DFT results

* Li substituting for Nb in amorphous NbN, mean over sites: DFT (r2SCAN) (remark: not checked against measurements; a learned potential made the glass; only 2 sites gave a value; sites were chosen for an easy hop of the host's atom) binding energy with an adjacent niobium vacancy, positive when binding is favorable 0.02 eV
* 4H-SiC(0001̄)–H (one H per topmost C) after Br substitution at 9.2 sites per nm², 0.98 nm² cell: r²SCAN+rVV10 (remark: a rebuilt layer, which a real surface needn't reach; on the hexagonally stacked one of this polytype's two terraces) back bonds broken per computational cell 27
* electron-induced fragmentation of SnF(hmds) vapor into SnF + hmds⁺ (rearranged) + 2 e⁻, hmds: bis(trimethylsilyl)amido: r²SCAN-D4//ωB97X-D3(BJ) (remark: not checked against measurements) reaction threshold energy from thermochemistry at 0 K 9.18 eV
* amorphous Ga-Zn-O with Ga:Zn = 5:1, O atom (bonded to 3 Ga; 2.74 Å from the defect) at interstitial H (charge +1; as a hydroxyl; nearest metals Ga at 2.3 Å, Zn at 2.4 Å, Zn at 2.8 Å, Ga at 3.0 Å and Ga at 3.3 Å): LAK on r²SCAN geometries (remark: such values missed their lab check; a learned potential made the glass) ¹⁷O NMR quadrupolar coupling parameter C_Q 4.64 MHz
* magnesium oxide (MgO), substitutional silver on the magnesium site, charge 0, spin 1/2, about D4h symmetry, nucleus: Mg with 6 O at 1.99 to 2.12 Å, 4.25 Å from the atom with the most spin, mean of 4 alike: DD-PBE0 on HSE06 geometries CQ(²⁵Mg) -5.72 MHz, spin-up minus spin-down electron count in the atom's Voronoi cell 0.002 electrons
* monoclinic (P21/c) HfO2 with Pr on 6.25% of the cation sites and compensating vacancies on 1.56% of the O sites, stress-free, one quasi-random Hf30Pr2O63 cell: DFT (r2SCAN) (remark: not checked against measurements) total energy difference with respect to the polar Pca2_1 polymorph -35.3 meV per formula unit
* alpha-quartz SiO₂ (No. 154), complex formed by substitutional germanium on the silicon site and substitutional magnesium on the silicon site, in its lowest form at each charge: DD-r²SCAN (remark: not checked against measurements) defect relaxation volume in charge state -2 at EF = E_VBM 17.4 Å^3, defect relaxation volume in charge state -2 at EF = E_CBM -23.9 Å^3, formation energy shift per percent of tensile biaxial (001) strain, q = -2, at EF = EV -90 meV/%, strain derivative of the defect formation energy for uniaxial stress along [100] (tensile strain positive), charge state -2, EF at the VBM, minimum over defect orientations -57 meV/%, strain coefficient of the formation energy (tension positive) for uniaxial loading along [100] with free lateral relaxation, most positive over orientations, charge -2, Fermi level at EV -9 meV/%
* otherwise H-passivated (111) surface of Si, band of the B-H stretch of BH3 bonded to Si (the higher in wavenumber of 2 such; one mode per cell) at the reacting site after the step B2H6(g) → BH3* + BH3(g) (at two neighbouring top atoms (bare Si and bare Si)), 1.2 nm² cell: rev-vdW-DF2 (remark: the product may have lower forms) harmonic vibrational frequency 2397 cm^-1
* hexagonal palladium silicide (Pd₂Si) (No. 189), substitutional antimony on the palladium site, the lowest of the inequivalent sites: DFT (r2SCAN) (remark: not checked against measurements) dissolution energy of Sb with elemental bulk Sb and Pd as reference states 1.96 eV
* bare tetragonal SrTiO3(001), TiO2-ended, ordered monolayer of the phosphonic acid C4H11O3P (R-PO(OH)2 → RPO3H* + H*, R = butyl, H* on a surface anion), 3.3 molecules per nm², 1 per cell: rev-vdW-DF2 (remark: not checked against measurements) monolayer formation energy per molecule from the uncoated substrate and the vapor (negative values favorable) -3.38 eV, ΔE_rxn per unit area (vs uncoated surface + gas, negative if exothermic) -11.2 eV/nm²
* glassy Si₄O₅N₂, reaction Si-N + H2 → Si-H + H-N of one molecule with one Si-N bond, at one 1.84 Å bond picked for a low transition state and for a low product, with the attacked Si bonded to 3 O and 1 N, and the leaving N to 3 Si at angles of 110° and 142° to the bond: transition-state theory on r²SCAN+rVV10 (remark: not checked against measurements; a learned potential made the glass; may be several orders of magnitude too high; no tunnelling or back reaction) log10 of the rate constant in s⁻¹ from the pre-reaction complex at 25 °C -3.3, base-10 logarithm of the per-bond reaction rate in s⁻¹ under equilibrium with the gas phase (p = 1 bar, T = 25 °C) -15.6
* Ti5Si3 (P63/mcm), He migration by the interstitial mechanism, at the highest saddle for diffusion along [001], He next to 6 Ti: DFT (r2SCAN) vibrational quantum of He for the lower of two modes orthogonal to the reaction coordinate (rigid host) 18 meV, higher He vibrational frequency ħω normal to the jump path in a rigid host lattice 29 meV
* low-density amorphous InGaZnO₄ (4.75 g/cm³), O atom (neighbours Ga at 1.82 Å (which has 4 O), In at 2.11 Å (5 O), In at 2.11 Å (5 O)), defect-free, quenched sample 5, 1 eV broadening, energy scale calibrated to ZnO's measured peak: r²SCAN with a full core hole (remark: such values missed their lab check; a learned potential made the glass) oxygen K-edge XAS onset (0.25 Mb cross-section threshold) 531.99 eV, E_centroid (O K-edge XAS, 528–548 eV) 538.53 eV, position of the 1st of 4 absorption peaks at the O K edge 533.6 eV, O K-edge NEXAFS peak energy (2nd peak out of 4) 536.4 eV, O K-edge absorption peak energy (3rd of 4 peaks) 538.6 eV, O K-edge XAS peak position (4th of 4 peaks) 546.6 eV
* clean wurtzite ZnO(101̄0), surface Zn atom (bonded to 3 O, and to C of the adsorbate; 0.3 Å above the adsorbate-free surface's top heavy atom) beside the adsorbed product of the step AlMe2(OiPr) → AlMe(OiPr)* + Me*, coverage 0.75 per nm²: HSE06 ΔSCF on r²SCAN+rVV10 geometries (remark: its lab check passed, but had no case like this; its calibration, in a metal, may not carry over; the product may have lower forms) EB(Zn 2p3/2) (adsorbate-free surface E_vac = 0, calibrated to one experimental line) 1026.00 eV
* amorphous In-Ga-Zn oxide (In:Ga:Zn = 1:4:1), O atom (bonded to 3 Ga; 3.00 Å from the defect) at an O vacancy (charge +2; the missing O was bonded to 2 In and 1 Ga; nearest metals In at 2.3 Å, Ga at 2.7 Å, In at 2.8 Å, Ga at 3.1 Å and Ga at 3.3 Å): DFT (r2SCAN) (remark: not checked against measurements; a learned potential made the glass; without the cell's charged background, about 0.2 eV higher per unit of positive charge; with the core hole its sign may differ) initial-state contribution to the O 1s binding energy shift from the average over O atoms in the defect-free film 0.47 eV, defect-induced initial-state shift in the O 1s binding energy of the same atom 0.12 eV
* reaction Ni(dmap)2* → Ni(CH3N(CH3)CHCH(CH3)O)(dmap)* + H* on Ni/Si-terminated NiSi(111) precovered with 2.6 H per nm², 1.54 nm² cell, dmap: 1-dimethylamino-2-propoxide: rev-vdW-DF2 (remark: this method missed its lab check on clean surfaces' barriers; the clean surface was searched harder than the layer; further bonds break past the saddle) transition-state energy relative to that on the clean surface, both referenced to the gas phase 0.70 eV
* m-ZrO₂, complex formed by substitutional chlorine on the oxygen site and fluorine at an interstitial site, charge -1, spin 1/2, on the O site with 3 Zr at a mean 2.09 Å, about C1 symmetry, nucleus: Zr with 7 O at 2.06 to 2.28 Å, 3.16 Å from the atom with the most spin: hybrid DFT (HSE06) (remark: hardly checked against measurements for such a metal; much of the isotropic part may be the PAW potential's error; the isotropic part is numerically unsure by about 3 MHz; the orbital term is left out, and may be large; the isotropic part lacks core polarization) zirconium-91 principal hyperfine coupling (smallest in magnitude) 14.4 MHz, ⁹¹Zr principal hyperfine coupling constant of intermediate magnitude 26.8 MHz, ⁹¹Zr hyperfine interaction tensor eigenvalue of greatest magnitude 32.3 MHz
* Ge, substitutional platinum, at the measured lattice, charge -1, spin 1/2, about Cs symmetry, nucleus: Ge with 4 Ge at 2.45 Å, 6.26 Å from the atom with the most spin, mean of 2 alike: r²SCAN on HSE06 geometries (remark: sensitive to the k-mesh; rough, as it's sensitive to the k-mesh; the isotropic part lacks core polarization) ⁷³Ge Fermi contact hyperfine interaction -6.86 MHz, ⁷³Ge axial hyperfine parameter b (defined by A∥ = a + 2b) -0.70 MHz
* reaction in which H₂O₂ in water oxidizes the silicon–germanium bond of the SiGe model cluster SiH(OH)₂-GeH₃, 3 further explicit waters, etchant at 1 mol/L, an alternative to the lowest path found, multistep oxidation: PBE0-D3(BJ)/SMD//B3LYP-D4 (remark: this method missed its lab check; ωB97M-V's barriers for Ge and SiGe are far above those from measured etch rates) ΔG‡(25 °C, largest rise from reactants or any earlier minimum) 83.2 kJ mol⁻¹
* monoclinic HfO₂, complex formed by substitutional carbon on the oxygen site and substitutional lanthanum on the hafnium site, on the O site with 4 Hf neighbours at a mean 2.20 Å, net spin 1 μB at charge 0 and 0 μB at charge -1: DFT (r2SCAN) (remark: such barriers missed their lab check, and real ones can be far lower) classical thermal barrier for electron capture from the 1D configuration-coordinate model, starting charge state 0 0.30 eV, Eb (Marcus), electron capture, q = 0 0.24 eV
* a-InGaZnO (In:Ga:Zn = 5:1:3), In atom (neighbours O at 2.02, 2.09, 2.24 and 2.28 Å; nearest metal Zn at 3.17 Å; 1.91 Å from the defect) at an O vacancy with one H 2.3 Å away (charge 0; as H on metal; the missing O was bonded to 3 In and 1 Zn; the metals nearest to the vacant site are In at 1.9 Å, In at 2.0 Å, In at 2.7 Å, Zn at 2.7 Å and In at 3.4 Å): LAK on r²SCAN geometries (remark: not checked against measurements; a learned potential made the glass; the structure isn't a minimum in HSE06; the isotropic part lacks core polarization; this form is never the stable one in HSE06) isotropic hyperfine constant A_iso of ¹¹⁵In 1176 MHz, smallest-magnitude principal value of the ¹¹⁵In hyperfine tensor 1110 MHz, principal value of A(¹¹⁵In) with the second-largest magnitude 1115 MHz, largest-magnitude principal value of the ¹¹⁵In hyperfine tensor 1304 MHz
* clean NiAl(110) surface, ordered monolayer of the carboxylic acid C3H6O2 (R-COOH → RCOO* + ½ H2, R = ethyl), 3.46 molecules per nm², 2 per cell: optB88-vdW on rev-vdW-DF2 geometries (remark: not checked against measurements) monolayer formation energy per molecule from the uncoated substrate and the vapor (negative values favorable) -1.82 eV
* gallium nitride (GaN), complex formed by substitutional silicon on the gallium site and a missing gallium atom, net spin 1 μB at charge -1 and 0 μB at charge -2: HSE06 + one-dimensional multiphonon theory (remark: from an extrapolated curve; other routes probably dominate; such values missed their lab check badly, and real capture can be far faster) hole-capture cross section of the -2 charge state at 300 K, direct multiphonon process 1.7e-20 cm², hole-capture cross section of the -2 charge state at 150 K, direct multiphonon process 9e-21 cm², hole-capture cross section of the -2 charge state at 450 K, direct multiphonon process 6.4e-20 cm², direct multiphonon rate coefficient for hole capture at T = 300 K into the defect with initial charge q = -2 1.7e-13 cm³/s, thermal activation energy of σp near 300 K, hole capture by the defect in charge state -2 0.06 eV
* C replacing Si at the coincidence heterointerface of the tetragonal polymorph of WSi₂, (110) face, and the N-terminated (111) face of TiN, substituting for Si 2.0 Å from the interface plane, one solute atom per 0.71 nm², matched at 4:9 surface cells, rotated by 0.2°, TiN strained by 1.2% and 0.4%: DFT (r2SCAN) (remark: not checked against measurements; an idealized interface, with no sites tried inside the TiN) impurity segregation energy with respect to a substitutional lattice site in bulk WSi₂ (negative if bound) -0.88 eV
* aluminum nitride (AlN), substitutional potassium on the aluminum site, net spin 1 μB at charge +1 and 0 μB at charge 0: DFT (r2SCAN) (remark: the spin is unsure; may be a broken-symmetry spin state) mass-weighted atomic displacement between the relaxed +1 and 0 charge states 1.73 amu^½ Å, maximum atomic displacement between charge states +1 and 0 0.18 Å
* ordered Hf₀.₅Zr₀.₅O₂ (No. 7), substitutional chromium on the hafnium site, polar orthorhombic phase, Hf and Zr in alternate (001) planes, charge 0, spin 1, about C1 symmetry, nucleus: O with 1 Cr at 2.12 Å, 2 Zr at 2.14 to 2.34 Å and 1 Hf at 2.25 Å, 2.12 Å from the atom with the most spin: hybrid DFT (HSE06) ¹⁷O HFC principal value Aii (lowest in magnitude) 0.45 MHz, oxygen-17 hyperfine interaction tensor eigenvalue with the middle absolute value 1.01 MHz, ¹⁷O A-tensor eigenvalue of largest magnitude 5.21 MHz, core spin-polarisation contribution to A_iso(¹⁷O) -0.42 MHz
* reaction in which HF₂⁻, accompanied by NH₄⁺, splits the Si–N bond of the silicon nitride model fragment Si(NHSiH₃)₂(NH₂)-NH₂ in an aqueous medium, 3 further explicit waters, etchant at 1 mol/L, its parts already together, associative path: LC-ωPBE-D3(BJ)/SMD//B3LYP-D4 (remark: this method missed its lab check) ΔG of the reactant complex vs. separated reactants (25 °C) 9.7 kJ mol⁻¹, ΔG_TS1 relative to the sum of the isolated reactants (Si–F bond making, T = 25 °C) 22.1 kJ mol⁻¹, ΔG of the adduct intermediate with respect to the separate reactants at 25 °C -35.8 kJ mol⁻¹, G_rel(TS2) at 25 °C (Si–N bond rupture, isolated reactants = 0) -8.0 kJ mol⁻¹, ΔGPC relative to isolated reactants (T = 25 °C) -67.0 kJ mol⁻¹
* amorphous In-Ga oxide (In:Ga = 3:1), In atom (bonded to 5 O; 3.87 Å from the defect) at interstitial H (charge -1; as H on metal; nearest metals Ga at 1.7 Å, In at 2.0 Å, Ga at 2.6 Å, In at 3.6 Å and Ga at 3.7 Å): DFT (r2SCAN) (remark: such values missed their lab check, which had only other elements; a learned potential made the glass; usually not the lowest form at this charge; the sign means little, as η is near 1) nuclear quadrupole interaction constant C_Q(¹¹⁵In) 106 MHz, electric field gradient asymmetry parameter 0.91
* cubic Y2O3 (Ia-3), N on O's site next to Si on Y's site, charge -1, spin 1/2, on the Y site with 6 O at a mean 2.28 Å, about C1 symmetry, nucleus: O with 4 Y at 2.22 to 2.38 Å, 2.38 Å from the atom with the most spin: r²SCAN on HSE06 geometries (remark: this charge is never the stable one; in a test radical the isotropic part was over 25% off the all-electron value) isotropic hyperfine parameter a for ¹⁷O -19.2 MHz, anisotropic ¹⁷O hyperfine coupling constant b (A∥ = a + 2b) -3.45 MHz
* cubic Mo (No. 229), vacancy-mediated migration of antimony, on Mo's site, paired with a vacancy of Mo: DFT (r2SCAN) Q_Bader(Sb), lowest-energy state -0.46 e, magnetic moment of the antimony atom in the minimum-energy configuration 0 Bohr magnetons, relaxation volume in the lowest-energy state -2.4 Å^3, nearest antimony-molybdenum separation in the lowest-energy state 2.74 Å
* sodium adatom on gold (111): transition-state theory on r²SCAN+rVV10 (remark: this method missed its lab check on barriers; only a scale, as the barrier is under 3 kT) adatom hop rate per path along the easy diffusion direction at 25 °C 5.9e+11 s⁻¹, adatom hop rate per path along the easy diffusion direction at 100 °C 7.1e+11 s⁻¹, adatom hop rate per path along the easy diffusion direction at 250 °C 8.7e+11 s⁻¹, adatom hop rate per path along the easy diffusion direction at 400 °C 9.7e+11 s⁻¹
* Cl at the Ru(0001)/bilayer graphene coincidence interface, one solute atom per 0.82 nm², matched at 13:16 surface cells, rotated by 13.9°, graphene strained by -1% and -1%: r²SCAN+rVV10 (remark: not checked against measurements; an idealized interface, with no sites tried inside the graphene) free-surface segregation energy from a substitutional site in bulk Ru (negative if bound) (solute on the graphene fracture surface) -3.28 eV